Calculated properties

compound, symmetry, functional, tellurium release energy referenced to solid Te [eV per Te atom], first-step mass loss due to Te release [%]
Ga2SrTe4, Cccm, r²SCAN+rVV10, 0.39, 17.3